[SevenNet-0 (machine-learned potential)] A15 V3Ir, +3% axial strain in the [001] direction (remark: without LO-TO splitting): top zone-centre optical mode = 193 cm⁻¹
[PBEsol] NiAs-type PtSn (remark: without LO-TO splitting): top zone-centre optical mode = 191 cm⁻¹
[r2SCAN] α-B (space group R-3m, #166), +2.25% axial strain in the [11-20] direction (remark: without LO-TO splitting): top zone-centre optical mode = 1181 cm⁻¹
[r2SCAN] L12 TiAl3 (space group Pm-3m) (remark: without LO-TO splitting): top zone-centre optical mode = 362 cm⁻¹